DFT results

Crystal; System; Method; Remark; Result
third intermediate in the aqueous cleavage of the Ge-O bond of GeF3-OSi(OH)3 (a cluster model of a silicate of Ge) by HCl; "3 further explicit waters, etchant at 1 mol/L, its parts already together, associative path; at this point: adduct"; B3LYP-D4/C-PCM; -; "length of the Ge–O bond to the leaving group 2.023 Å; length of the new Ge-Cl bond 2.238 Å; angle between the newly bound group and the leaving group at the reaction center 91 deg"
HfO2; struck O lattice atom, monoclinic baddeleyite structure, axes a < b < c, β = 99°, bonded to 4 Hf, 192-atom cell at 0 K, kicked along [1 0.58 -0.25], 31° from pointing at a bonded neighbour, on a line that passes 1.0 Å from the O atom 2.8 Å ahead, one trajectory after a recoil of 35.7 eV; PBEsol on r2SCAN geometries; not checked against measurements; trajectory's peak potential energy above that of the defect-free crystal 24.57 eV
a-In–Ga–Zn–O with cation ratio In:Ga:Zn = 10:1:1; "In atom (bonded to 6 O; 3.79 Å from the defect) at an O vacancy holding one H (charge -1; as H on metal; the missing O was bonded to 2 In and 1 Ga; nearest metals In at 1.6 Å, In at 2.1 Å, Ga at 2.4 Å, Zn at 3.6 Å and In at 3.9 Å)"; HSE06 on r2SCAN geometries; "such values missed their lab check, which had only other elements; a learned potential made the glass; it may ionize in a larger cell; metals trap two of the electrons, and in HSE06 such forms are almost never as stable as charge +1"; nuclear quadrupole interaction constant C_Q(¹¹⁵In) -121 MHz
InAs:Ca (F-43m, N_Ca = 5.6×10²⁰ cm⁻³, 3.12% of In sites); periodic array of neutral dopants, at the undoped r2SCAN+rVV10 lattice, no spin-orbit coupling; LAK on r2SCAN geometries; the same calculation in HSE06 missed its lab check; "shift of the absorption edge to higher energy 0.415 eV; hole optical mass 0.568 m_0; unscreened Drude plasma energy 1.16 eV"